Calculations on RhCoP (space group F-43m, #216) with HSE12s yield a density of states within about 0.2 eV of the Fermi level of 0.275 states/eV per atom and a mean Fermi velocity of 9.543 10⁵ m/s.
Calculations on Li2InAlSe3S (space group P1, #1) with DFT-PBEsol yield a static dielectric constant of 8.2.